DFT results

## YCuGa$_{2}$ in Cmcm, No. 63
r2SCAN results
Im ε$_{inter}$ at ħω = 3 eV: 11
Im ε$_{inter}$ at ħω = 5 eV: 8.9

## Ca$_{2}$PtCu$_{2}$ in Immm, No. 71
r2SCAN results
Im ε$_{inter}$ at ħω = 0.5 eV: 39
Im ε$_{inter}$ at ħω = 0.75 eV: 25
Im ε$_{inter}$ at ħω = 1 eV: 13
Im ε$_{inter}$ at ħω = 1.25 eV: 15
Im ε$_{inter}$ at ħω = 1.5 eV: 14
Im ε$_{inter}$ at ħω = 2 eV: 8.4

## Zr$_{2}$CrNiIr$_{2}$Al$_{2}$ in P-4m2, No. 115
r2SCAN results
Im ε$_{inter}$ at ħω = 0.5 eV: 6.8
Im ε$_{inter}$ at ħω = 0.75 eV: 12
Im ε$_{inter}$ at ħω = 1 eV: 16
Im ε$_{inter}$ at ħω = 1.25 eV: 18
Im ε$_{inter}$ at ħω = 1.5 eV: 22
Im ε$_{inter}$ at ħω = 2 eV: 21

## Zn$_{3}$Ga$_{2}$Al$_{3}$ in Immm, No. 71
r2SCAN results
Im ε$_{inter}$ at ħω = 0.5 eV: 176
Im ε$_{inter}$ at ħω = 0.75 eV: 62
Im ε$_{inter}$ at ħω = 1 eV: 26
Im ε$_{inter}$ at ħω = 1.25 eV: 20
Im ε$_{inter}$ at ħω = 1.5 eV: 29
Im ε$_{inter}$ at ħω = 2 eV: 34